Compound & Space group & System & Theory & Remark & Result \\
\hline
Sc2Cr3O6(O2)3 & P1 & - & r2SCAN & - & V/N 10 Å³/atom \\
Sr3YScAs4 & P4/nmm & - & r2SCAN & - & calculated energy gap 0.5 eV \\
VCoB8 & P21212 & - & r2SCAN & - & shear elastic modulus 192 GPa; E 463 GPa \\
Bi2CoTe5 & P-1 & - & r2SCAN+rVV10 & - & V/N 31 Å³/atom \\
PtGe3 & R-3m & - & r2SCAN & - & volumetric mass density 8.65 g/cm³; energy relative to competing phases 46 meV per atom; energy of cohesion 4.54 eV/atom; DOS at E_F 0.20 per eV per atom \\
MnFeGa2Rh4O12 & Pmm2 & - & r2SCAN+U & - & energy gain of the lowest magnetic state found (collinear or noncollinear) over the trial's own order 15.6 meV per magnetic atom; stabilisation energy of non-collinear magnetic order at fixed crystal structure 8.7 meV per magnetic atom; ∠(S_i, S_j) for the closest spins that are neither parallel nor antiparallel 120 °; energy gain of noncollinear order over the lowest collinear state 15.6 meV per magnetic atom; noncoplanar energy gain ΔE vs. the lowest collinear or coplanar spin arrangement 0.0 meV per magnetic atom; net magnetization μ₀M with unconstrained spin directions 0.00 T \\
Mn2NF3 & F-43m & - & r2SCAN+U+rVV10 & - & E_f -1.7 eV/atom \\
CsTaTe3 & P63mc & - & HSEsol & - & V/N 35 Å³/atom \\
La2SiO4 & P-1 & - & r2SCAN & - & E_f -3.3 eV/atom \\
NdTi5Sb & R3m & - & the learned potential PET-OMat, at its own relaxed structure and not DFT's & - & volume V after geometry optimisation with a machine-learned force field 21.49 Å³/atom; ML-potential energy of formation for structures optimised with the same potential -0.278 eV/atom; energy relative to competing phases from a machine-learning potential at its own optimized geometries 59 meV per atom \\
tungsten pentoxide (W2O5) & Pmma & - & r2SCAN+U & - & shear elastic modulus 84 GPa; E 222 GPa \\
Sc2Mn3Co & Cmcm & - & r2SCAN & - & magnetic moment 0.4 Bohr magnetons per atom \\
P2SeS4 & C2/c & - & r2SCAN & - & E_f -0.2 eV/atom \\
Cs2KAgF6 & Fm-3m & element: Ag & r2SCAN+U+V (U and V by linear response) & - & maximum atomic moment m_max within r²SCAN+U+V 0.96 Bohr magnetons \\
phoenicochroite (basic lead chromate) & - & (110) surface plane, spin polarization neglected & r2SCAN+rVV10 & - & ionization potential 5.6 eV \\
PtInS4 & P-1 & - & r2SCAN+rVV10 & - & V/N 25 Å³/atom \\
Cu2PdGeO5 & P21 & - & r2SCAN & - & magnetic moment 0.0 Bohr magnetons per atom \\
CuZr2MoN4 & P63/mmc & - & r2SCAN & - & magnetic moment 0.0 Bohr magnetons per atom \\
PuNi3-type ThFe3 & R-3m & - & r2SCAN & - & shear elastic modulus 47 GPa; E 123 GPa \\
La2MoO5 & Pnma & - & r2SCAN & - & maximum local moment m_max 0.87 Bohr magnetons; saturation magnetisation μ_0M_s 0.00 T; energy by which FM order is favored over the best competing order -13 meV per magnetic atom \\
NdZr3Ta2 & Cmcm & - & r2SCAN & - & V/N 23 Å³/atom \\
Ni2Al2O5 & C2/m & - & r2SCAN+U & the magnetic order is undecided & magnetic moment 0.1 Bohr magnetons per atom \\
Fe5AsN4 & I-4m2 & - & r2SCAN+rVV10 & - & magnetic moment 0.0 Bohr magnetons per atom \\
lithium scandate (LiScO2) & R-3m & - & HSE06 & - & calculated energy gap 5.7 eV \\
FeNi3Ge4 & Pm & - & r2SCAN & - & volumetric mass density 8.12 g/cm³; energy relative to competing phases 37 meV per atom; energy of cohesion 4.44 eV/atom; DOS at E_F 0.36 per eV per atom \\
Zr15N16 & Im-3m & - & r2SCAN & - & V/N 12 Å³/atom \\
FeScTaO5 & Cmc21 & - & r2SCAN+U & - & maximum local moment m_max 3.40 Bohr magnetons; energy by which FM order is favored over the best competing order -20 meV per magnetic atom \\
Nb4Fe4BeAl15 & P-4m2 & - & r2SCAN & - & E_f -0.4 eV/atom \\
Y6Fe3Ni & Cm & double counting: fixed, bands: r2scan, kelvin: 600 & r2SCAN+DMFT at 600 K with a fixed double counting, paramagnetic & - & E_g (DMFT, paramagnetic) 0.0 eV; maximum single-axis long-lived local moment of the paramagnetic phase from DMFT 1.06 Bohr magnetons; maximum DMFT instantaneous local moment √⟨m_z²⟩ 2.03 Bohr magnetons \\
Mg4Sb3As5 & Cm & - & r2SCAN+rVV10 & - & magnetic moment 0.0 Bohr magnetons per atom \\
Mg3Co2Ru & Fd-3m & (110) surface & r2SCAN & - & surface energy σ 1.4 J/m² \\
PON & Cmcm & - & r2SCAN & - & shear elastic modulus 188 GPa; E 446 GPa \\